DFT results

When an O atom (bonded to 3 In and 1 Ga; 3.91 Å from the defect) at interstitial H (charge -1; as a hydroxyl; nearest metals Ga at 2.4 Å, Zn at 2.6 Å, In at 2.8 Å, Zn at 3.3 Å and Zn at 3.4 Å) in amorphous InGaZnO4 of low density (4.75 g/cm³) is calculated with r2SCAN (remark: not checked against measurements; a learned potential made the glass; metals trap two of the electrons, and in HSE06 such forms are almost never as stable as charge +1; includes a lasting rearrangement of the glass; without the cell's charged background, about 0.2 eV higher per unit of positive charge; with the core hole its sign may differ), the initial-state ΔBE(O 1s) vs. the O mean in the defect-free film is -0.34 eV and the initial-state chemical shift of the O 1s XPS binding energy from the same atom's defect-free value is -0.04 eV.
When an O atom (bonded to 4 In; 3.34 Å from the defect) at an O vacancy holding one H (charge +1; as H on metal; the missing O was bonded to 2 In and 1 Ga; nearest metals In at 1.9 Å, In at 2.1 Å, Ga at 2.6 Å, Ga at 3.1 Å and Ga at 3.3 Å) in amorphous In-Ga mixed oxide with a molar In-to-Ga ratio of 2:1 is calculated with r2SCAN (remark: not checked against measurements; a learned potential made the glass; without the cell's charged background, about 0.2 eV higher per unit of positive charge; with the core hole its sign may differ), the initial-state ΔBE(O 1s) vs. the O mean in the defect-free film is -0.01 eV and the initial-state chemical shift of the O 1s XPS binding energy from the same atom's defect-free value is -0.11 eV.